Simulation summary

- gas-phase dissociative electron attachment e⁻ + AlH(OEt) → Al(OEt) + H⁻: CCSD(T)//ωB97X-D3(BJ) (remark: not checked against measurements) thermodynamic threshold energy at 0 K 0.70 eV
- 2H-WS2, strontium on the tungsten site: hybrid DFT (HSE06) (remark: not converged with the cell's size; a lower state may be missing) ZPL (h⁺ capture at q = -2) 0.85 eV, relaxation energy E_rel (hole capture, initial charge -2) 0.06 eV, PL band maximum ħω_max for radiative capture of a VBM hole in charge state -2 0.79 eV, spectral width of the emission at T = 300 K (h⁺ capture, initial q = -2) 0.13 eV
- AlN (aluminum nitride), complex of oxygen on the nitrogen site and an aluminum-site vacancy, in its lowest form at each charge: hybrid DFT (HSE06) (remark: not checked against measurements) lowest principal value of the force dipole tensor at defect charge q = -2, Fermi level at the top of the valence band (positive when it dilates the crystal) -10.1 eV, middle of the three eigenvalues of the elastic dipole P, charge state q = -2, Fermi level pinned at the VBM, P > 0 for expansion 13.0 eV, P_1 in the -2 charge state for E_F = E_v (elastic dipole principal values ordered P_1 ≥ P_2 ≥ P_3, positive for dilatation of the crystal) 14.8 eV
- the gas-phase reaction SnH3I → SnH2I + H: PBE0-D3(BJ) d(Sn-H) to the leaving ligand in the reactant 1.703 Å, Σ(Wiberg-Mayer bond orders) to the leaving ligand 0.93, relaxed force constant of the dissociating bond 224 N/m, Σq_Bader over the atoms of the leaving ligand, reactant state -0.32 e, unrelaxed electronic dissociation energy 309 kJ/mol
- hydroxylated monoclinic ZrO2(-111) surface (4.5 bridging OH/nm²), surface Zr atom (bonded to 6 O, and to O of the adsorbate; 1.8 Å below the adsorbate-free surface's top heavy atom) beside reacted MeSO3H (split into CH3O3S (on Zr) and H (on O)), coverage 0.75 per nm²: HSE06 ΔSCF on r2SCAN+rVV10 geometries (remark: its lab check passed, but had no case like this; other products may be lower; less sure for a transition metal in a compound) zirconium 3d5/2 core-electron binding energy shift (ΔCEBE) from the same level in the substrate 0.18 eV
- reaction Co(tmeda)* → Co* + tmeda* on Si-terminated CoSi2(111), tmeda: tetramethylethylenediamine: harmonic transition-state theory on r2SCAN+rVV10//rev-vdW-DF2 (remark: the same calculation in rev-vdW-DF2 missed its lab check on barriers) log10 of the forward rate constant in s⁻¹ at 200 °C 8.1, log10 of the forward rate constant in s⁻¹ at 300 °C 9.0, log10 of the forward rate constant in s⁻¹ at 400 °C 9.6, common logarithm of the rate constant of the back reaction in s⁻¹ per site, at 300 °C and unit coverages 8.6
- monoclinic HfO2 (space group P21/c), Sn on Hf's site next to interstitial F, charge -3, atom: F with 3 Hf at 2.19 to 2.73 Å, 8 O at 2.33 to 2.82 Å and 1 Sn at 2.52 Å, part of the defect: r2SCAN ΔSCF (remark: such values missed their lab check, which had only other elements) F 1s BE shift referenced to the fluorine-on-oxygen defect with charge +1 -2.56 eV, F 1s initial-state CLS vs. F_O (q = +1) -2.27 eV, final-state contribution to the F 1s core-level shift relative to F on the O site in charge state +1 -0.29 eV
- HfZrO4 (space group Cmmm), Mg on Zr's site: DD-RSH-CAM (2+/+) CTL above the VBM 1.16 eV, (2+/+) CTL below the CBM 5.29 eV, (-/2-) CTL above the VBM 1.74 eV, (-/2-) CTL below the CBM 4.72 eV
- GaN (gallium nitride), complex of germanium on the gallium site and a gallium-site vacancy, in its lowest form at each charge: hybrid DFT (HSE06) (remark: not checked against measurements) lowest eigenvalue of the elastic dipole tensor in charge state 0 (positive for lattice expansion) 0.0 eV, middle principal value of the elastic dipole tensor P_ij at q = 0 (positive = expands the crystal) 1.3 eV, largest principal value of the elastic dipole tensor in charge state 0 (positive for lattice expansion) 4.6 eV
- non-crystalline In–Ga–Zn oxide with [In]:[Ga]:[Zn] = 1:4:1, Zn atom (with a share of the trapped electrons; neighbours O at 1.99, 2.05, 2.15 and 2.20 Å; nearest metal Ga at 2.40 Å; 3.17 Å from the defect) at an O vacancy holding one H (charge -1; as H on metal; the missing O was bonded to 3 Ga; nearest metals Ga at 1.8 Å, Ga at 2.2 Å, Ga at 2.4 Å, Ga at 2.8 Å and Zn at 3.2 Å): DFT (r2SCAN) (remark: a learned potential made the glass; it may ionize in a larger cell; metals trap two of the electrons, and in HSE06 such forms are almost never as stable as charge +1) Δn_s in the atomic sphere relative to the same atom without the defect 0.05
- non-crystalline In–Ga–Zn oxide with [In]:[Ga]:[Zn] = 2:3:1, Zn atom (bonded to 4 O; 3.27 Å from the defect) at an O vacancy holding one H (charge +1; as H on metal; the missing O was bonded to 1 In and 2 Ga; nearest metals Ga at 2.0 Å, In at 2.0 Å, Ga at 2.4 Å, Ga at 3.5 Å and Zn at 3.5 Å): LAK on r2SCAN geometries (remark: such values missed their lab check; a learned potential made the glass) electric quadrupole interaction constant C_Q(⁶⁷Zn) 15.7 MHz
- ligand exchange [Ge(OH)6]²⁻ + H4SiO4 → [Ge(H2SiO4)(OH)4]²⁻ + 2 H2O in water, ligand, in any protonation state: silicate: DLPNO-CCSD(T)/CBS//B3LYP-D4 plus ωB97M-V/SMD solvation with no outer waters (remark: not checked against measurements, and ωB97M-V/SMD's mean absolute error on binding constants is 8.1 log units) base-10 logarithm of the equilibrium constant at 25 °C 9.2
- Si3N4 film on the Si(111) substrate, N atom (bonded to 3 Si at 1.62 to 1.75 Å; 5.5 Å into the amorphous Si3N4 from the interface) in a stack: HSE06 ΔSCF (remark: atoms' shifts narrowly missed their lab check; one small model of the interface) ΔE_B(N 1s) referenced to the average line position inside the a-Si3N4 layer 0.04 eV
- bulk SiGe (F-43m) in which N substitutes for 6.25% of the Ge (N_N = 1.5×10²¹ cm⁻³), ordered alloy, periodic array of neutral dopants, at the undoped r2SCAN lattice, site symmetry 3m, no spin-orbit coupling: LAK on r2SCAN geometries (remark: not checked against measurements; another form is close in energy, and other methods may prefer it) projection of the CBM state onto N 6.3 %, exchange splitting of the conduction band minimum (minority minus majority spin) -0.208 eV
- a shorted capacitor of tetragonal (P4mm) KNbO3 (001) between SrO-ended SrMoO3(001) electrodes, 17 cation planes thick, ending in NbO2, cubic perovskite SrMoO3 strained to fit the film, abrupt single-domain model, planes counted from the interface that the polarization points away from: r2SCAN+rVV10 (remark: not checked against measurements) N(E_F) in cation plane 7 0.42 per eV per cation, N(E_F) in cation plane 8 0.0074 per eV per cation, N(E_F) in cation plane 9 0.73 per eV per cation, N(E_F) in cation plane 10 0.011 per eV per cation, N(E_F) in cation plane 11 0.90 per eV per cation, N(E_F) in cation plane 12 0.011 per eV per cation
- CNH2(ads) → CNH(ads) + H(ads) on Si-terminated Mo3Si(110): optB88-vdW//rev-vdW-DF2 (remark: not checked against measurements) reaction energy with each species adsorbed separately 0.47 eV